Computed values

Na24BeTe7F12 (space group P3m1) / r2SCAN / ρ 3.35 g/cm3 / energy above the convex hull of competing phases 8 meV per atom / cohesion energy 3.40 eV/atom
BaBe2N2 (space group I4/mcm) / r2SCAN / V/N 13.4 Å^3/atom
CsIBr2 (space group R-3m) / DD-r²SCANH with spin-orbit coupling / energy by which the lowest direct gap exceeds the band gap with the DD-r2SCANH functional 0.27 eV
Ba2ZrSe4 (space group P42/ncm) / r²SCAN+rVV10 / min. optical phonon freq. 25 cm⁻¹ / wavenumber of the highest vibrational mode at the Brillouin zone center with TO–LO splitting 288 cm⁻¹
RbRh2As2 (space group I4/mmm) / r²SCAN+rVV10 / spectrally averaged (700–1350 nm) volume-normalised absorption of a small nanosphere in water 8.1 μm² per μm³ / spectrally averaged (400–700 nm) volume-normalised absorption of a small nanosphere in water 13.6 μm² per μm³
PbTiS2 (space group R-3m) / PBEsol / ρ 6.22 g/cm3 / DOS at E_F 0.53 per eV per atom
SnS2O6F2 (space group P21/c) / r²SCAN+rVV10 / E_form -1.61 eV/atom
Rb2AgCeCl6 (space group Fm-3m) / r²SCAN+rVV10 / ρ 3.36 g/cm3 / energy above the convex hull of competing phases 79 meV per atom / cohesion energy 3.82 eV/atom